First-principles data

Calculations on ordered Zn0.25Hg0.75S [P-43m, no. 215] with PBE+D3 yield a mixing enthalpy with respect to F-43m HgS and F-43m ZnS of 10.84 meV/atom. Calculations on ordered Zn0.75Hg0.25S [P-43m, no. 215] with PBEsol yield a mixing enthalpy with respect to F-43m HgS and F-43m ZnS of 16.88 meV/atom.